r²SCAN gives a Va_Rh× center in Er2RhSi3 (space group P6_3/mmc) (Rh-rich) an unrelaxed E_form of 2.92 eV and a ΔM_tot (excluding 4f moments) of 0.0 μ_B.
r²SCAN with HSE06 band edges predicts that Fe vacancy in marcasite FeS2 (space group Pnnm) (in the growth that favours it most) (remark: further charges may be stable) has a ΔHf (EF = E_VBM + Eg/2) of 1.19 eV.
r²SCAN with HSE06 band edges gives a Ti_Cu center in Cu2TiSe3 (space group C2/m) (site multiplicity 4, Wyckoff letter i, coordinates 0.04, 0, 0.16) (remark: further charges may be stable) a 0–0 transition energy for electron capture starting from charge state +2 of 0.61 eV, a Franck–Condon relaxation energy on electron trapping by the +2 charge state of 0.12 eV, a mean energy of the phonons coupled to electron capture by a center of charge +2 of 21 meV, a lower bound to the Huang-Rhys S factor for electron capture at a centre in charge state +2 of 5.8, a configuration-coordinate crossing-point barrier for electron capture by the +2 charge state of 0.48 eV and an emission maximum assuming radiative electron capture by a center of charge +2 of 0.49 eV.
r²SCAN gives a chemically disordered alloy of Pd2Ge0.238As0.762 (space group P-62m) a mean atomic volume of 15.5 Å^3/atom.
r²SCAN+rVV10 predicts that a chemically disordered alloy of PbxCa1−xTe (x = 0.257) (space group Fm-3m) has an average nearest-neighbor distance d(Pb–Te) of 3.23 Å and an average nearest-neighbor distance d(Ca–Te) of 3.19 Å.
r²SCAN predicts that La2ZnO4(001) (space group C2/m) (O termination above La, from the bulk band edges) has a CBM depth below vacuum of 2.18 eV.
r²SCAN+U gives Ba3NiTa2O9(01-12) (space group P-3m1) (half a layer of O termination above Ba) a vertical relaxation of surface oxygen (negative towards the centre of the slab) of 0.40 Å.
r²SCAN predicts that a chemically disordered alloy of Ba(RuxCr1−x)2As2 (x = 0.25) (space group I4/mmm) has an average nearest-neighbor distance d(Ru–As) of 2.44 Å and an average nearest-neighbor distance d(Cr–As) of 2.52 Å.
r²SCAN with HSE06 band edges gives Ho on Zn's site in Zn4Se3S (space group P-43m) (remark: 4f levels left out) a (+/0) defect level above the top of the valence band of 2.56 eV and a (+/0) defect level below the bottom of the conduction band of 0.02 eV.
r²SCAN predicts that a chemically disordered alloy of Nb2.429Hf2.571Te4 (space group I4/m) has a mean atomic volume of 23.1 Å^3/atom.
r²SCAN gives Sc3Si5(010) (space group Fdd2) (half a layer of ScSi termination above Si) a specific surface energy of 1.24 J/m^2.
r²SCAN+rVV10 predicts that NaCl-type BaTe(100) (BaTe termination above BaTe) has a theoretical band gap energy at the crystal face of 1.91 eV.